optB88-vdW run on orthorhombic AgAuS (Cmcm) (remark: doubtful: it relaxed to a cell whose proportions differ from the given one's by over 8%) finished: E_f = 0.0 eV atom⁻¹
MACE-MPA-0 (machine-learned potential) run on orthorhombic CrGaF5 (Immm) finished: volume = 14 A^3/atom
PBEsol run on orthorhombic Nb3MoO8 (C222), uniaxially strained by -1.5% along [001] finished: cell parameter a = 5.706 Å, lattice parameter b = 8.585 Å, c = 5.579 Å, crystallographic density D_x = 6.108 g/cc, average nearest-neighbor distance = 1.981 Å, shortest O nearest-neighbour distance = 1.942 Å
MACE-MPA-0 (machine-learned potential) run on rhombohedral LiHTaNbO6 (R3) (remark: without LO-TO splitting) finished: highest-frequency Γ mode without LO–TO splitting = 1347 cm⁻¹
LDA run on monoclinic Ge3Si3N8 (C2), sheared by +4.5% between the [010] and [001] axes (remark: doubtful) finished: hole effective mass (harmonic mean over directions) = 1.243 m_0
PBEsol run on monoclinic MgZnO2 (Cm), biaxially strained by -1% in the (001) plane finished: cell parameter a = 16.70 Å, lattice parameter b = 3.235 Å, c = 5.220 Å, crystallographic density D_x = 4.299 g/cc, average nearest-neighbor distance = 1.962 Å, shortest O nearest-neighbour distance = 1.953 Å
SevenNet-0 (machine-learned potential) run on stannite-type Cu2CoSiS4, +1.6% biaxial strain parallel to (001), zero out-of-plane strain finished: strain energy per atom = 3.578 meV atom⁻¹, mean in-plane stress (negative in compression) = 2.046 GPa
rigid-ion Morse (force field) run on orthorhombic ZnGe2O5 (Cmcm) (remark: without LO-TO splitting) finished: highest-frequency Γ mode without LO–TO splitting = 942 cm⁻¹
PBE+U run on AgCoO2 (R-3m) finished: volume = 11 A^3/atom
MACE-MPA-0 (machine-learned potential) run on monoclinic TaNbAl6 (C2/m) finished: VRH shear modulus G = 116.4 GPa, polycrystalline Young's modulus (Hill) = 281.3 GPa, ν_VRH = 0.208, longitudinal acoustic velocity (polycrystalline average) = 7.321 km/s, transverse acoustic velocity v_T in polycrystalline form = 4.444 km/s, elastic Debye temperature θ_D = 588.3 K
PBE run on hexagonal HfPtGe (P-62m), under 2 GPa finished: DOS near E_F (about ±0.2 eV) = 0.332 states/eV per atom
MACE-MPA-0 (machine-learned potential) run on BaSrHfGeO6 (F-43m) finished: longitudinal acoustic velocity (polycrystalline average) = 6.329 km/s, transverse acoustic velocity v_T in polycrystalline form = 3.686 km/s, elastic Debye temperature θ_D = 516.9 K